crystal; space group; case; theory; remark; result; experimental value
Ge7Sn; Imm2; Ge_Sn^×, calculated in a cell of 32 atoms; HISS; -; D(E) averaged from about 0.4 eV below to about 0.4 eV above EF 0.017 states/eV per atom; -
CoMg2RhSb2; C2/c; Ir_Rh, 1/4 substitution; HISS; -; "D(E) averaged from about 0.4 eV below to about 0.4 eV above EF 0.231 states/eV per atom; spin polarization P close to the Fermi level -1.25 %; net μ_spin per cell 5.764 Bohr magnetons; largest on-site spin moment 1.808 Bohr magnetons"; -
SrAuP; Immm; -; r2SCAN; doubtful; D(E) averaged from about 0.4 eV below to about 0.4 eV above EF 0.092 states/eV per atom; -
La4PSb3; Cmmm; -; PBEsol; -; D(E) averaged from about 0.4 eV below to about 0.4 eV above EF 0.230 states/eV per atom; -
Au2InZn2; P4/mbm; Au_In^×, calculated in a cell of 30 atoms; LDA; -; D(E) averaged from about 0.4 eV below to about 0.4 eV above EF 0.283 states/eV per atom; -
SrPdAg4; P-6m2; neutral Sr vacancy, 36-atom cell; PBEsol; -; D(E) averaged from about 0.4 eV below to about 0.4 eV above EF 0.275 states/eV per atom; -
rutile-type iridium oxide; -; C_O, 12.5% C doping; PBEsol; -; D(E) averaged from about 0.4 eV below to about 0.4 eV above EF 0.440 states/eV per atom; -
AlCaCu; P31m; -; PBEsol; -; D(E) averaged from about 0.4 eV below to about 0.4 eV above EF 0.543 states/eV per atom; -
PtSiTa; Pnma; -; OFR2; -; D(E) averaged from about 0.4 eV below to about 0.4 eV above EF 0.512 states/eV per atom; -
Al4CuNi2; R3m; V_Al^× (site 1 of 4), calculated in a cell of 28 atoms; LDA; -; D(E) averaged from about 0.4 eV below to about 0.4 eV above EF 0.512 states/eV per atom; -
Heusler FeCo2Ge; Fm-3m; -; HSEsol; -; "D(E) averaged from about 0.4 eV below to about 0.4 eV above EF 0.117 states/eV per atom; spin polarization P close to the Fermi level 96.24 %; largest on-site spin moment 3.289 Bohr magnetons"; -
Y2IrSi2; C2/m; Ge substituting for Si (next to 1 Ir, 1 Si and 7 Y), 1 in 12; PBEsol; doubtful: the average over energy may be far from the value at the Fermi level itself, and can even change the other way; D(E) averaged from about 0.4 eV below to about 0.4 eV above EF 0.588 states/eV per atom; -
AuBa4Ga; P4/mmm; La_Ba (next to 5 Ba and 4 Ga), 1/16 substitution; r2SCAN; -; D(E) averaged from about 0.4 eV below to about 0.4 eV above EF 0.926 states/eV per atom; -
O9Sr3Ta2Ti; P-3m1; N_O (next to 2 Ta), 11.1% N doping; OFR2; -; D(E) averaged from about 0.4 eV below to about 0.4 eV above EF 0.179 states/eV per atom; -
Mo6NiPt; P4/mmm; Nb_Mo (next to 8 Mo and 4 Ni), 1/24 substitution; r2SCAN; -; D(E) averaged from about 0.4 eV below to about 0.4 eV above EF 0.869 states/eV per atom; -
AlCNNb; P3m1; Mo_Nb (next to 1 C and 4 N), 1/12 substitution; r2SCAN+rVV10; -; D(E) averaged from about 0.4 eV below to about 0.4 eV above EF 0.163 states/eV per atom; -
CoCu3Ni; Cm; -; PBEsol; doubtful: two programs disagree under PBEsol; D(E) averaged from about 0.4 eV below to about 0.4 eV above EF 0.968 states/eV per atom; -
As2SbSn; R3m; Pb_Sb, 1/7 substitution; r2SCAN+rVV10+SOC; -; D(E) averaged from about 0.4 eV below to about 0.4 eV above EF 0.377 states/eV per atom; -
AuMg4Sc5; P4/mmm; -; r2SCAN+SOC; -; D(E) averaged from about 0.4 eV below to about 0.4 eV above EF 0.906 states/eV per atom; -
BiMnO3 (bismuth manganite); Pnma; -; r2SCAN+rVV10; -; "D(E) averaged from about 0.4 eV below to about 0.4 eV above EF 0.136 states/eV per atom; spin polarization P close to the Fermi level 100 %; largest on-site spin moment 3.593 Bohr magnetons"; BiMnO3 (monoclinic perovskite, C2): ordered moment = 3.2 μB (for Mn, 20 K, neutron powder diffraction)
AgPt5Si; P4/mmm; -; optB86b-vdW; -; D(E) averaged from about 0.4 eV below to about 0.4 eV above EF 0.732 states/eV per atom; -
CuFePdPt; I-4m2; Ag_Pd, 1/8 substitution; PBEsol; -; "D(E) averaged from about 0.4 eV below to about 0.4 eV above EF 0.583 states/eV per atom; spin polarization P close to the Fermi level -47.60 %; net μ_spin per cell 30.28 Bohr magnetons; largest on-site spin moment 3.180 Bohr magnetons"; -
ZrNi6Pt2; Immm; -; N12; -; D(E) averaged from about 0.4 eV below to about 0.4 eV above EF 1.307 states/eV per atom; -
InPd5; R32; Ag_Pd (next to 2 In and 10 Pd), 1/20 substitution; HSE06; doubtful; D(E) averaged from about 0.4 eV below to about 0.4 eV above EF 0.406 states/eV per atom; -
CoIrSi; P4/nmm; -; HLE17; doubtful: a missing or small moment may come from starting with too little spin, or none; D(E) averaged from about 0.4 eV below to about 0.4 eV above EF 1.070 states/eV per atom; -
CoMo2Ni; I4/mmm; -; r2SCAN+rVV10; -; "D(E) averaged from about 0.4 eV below to about 0.4 eV above EF 0.703 states/eV per atom; spin polarization P close to the Fermi level 24.43 %; largest on-site spin moment 1.318 Bohr magnetons"; -
1T-PdSe2; P-3m1; neutral Pd vacancy, 27-atom cell; LDA; -; D(E) averaged from about 0.4 eV below to about 0.4 eV above EF 0.470 states/eV per atom; -
InNi9Sb2; P4/mmm; Sn_In, 1/4 substitution; MS-PBEl; -; D(E) averaged from about 0.4 eV below to about 0.4 eV above EF 0.685 states/eV per atom; -
Ti6Ga2C; Fm-3m; Al substituting for Ga, 1 in 8; HISS; -; "D(E) averaged from about 0.4 eV below to about 0.4 eV above EF 0.418 states/eV per atom; spin polarization P close to the Fermi level -5.56 %; net μ_spin per cell 27.03 Bohr magnetons; largest on-site spin moment 0.803 Bohr magnetons"; -
CaCu2Ga2Sc; P-3m1; V_Cu^×, calculated in a cell of 36 atoms; HSE06; -; D(E) averaged from about 0.4 eV below to about 0.4 eV above EF 0.380 states/eV per atom; -
NTiW; I41md; -; r2SCAN; -; D(E) averaged from about 0.4 eV below to about 0.4 eV above EF 0.525 states/eV per atom; -
CrAg3Se4; P-43m; Cd substituting for Ag, 1 in 12; PBEsol; -; "D(E) averaged from about 0.4 eV below to about 0.4 eV above EF 0.406 states/eV per atom; spin polarization P close to the Fermi level 60.32 %; net μ_spin per cell 5.09 Bohr magnetons; largest on-site spin moment 1.776 Bohr magnetons"; -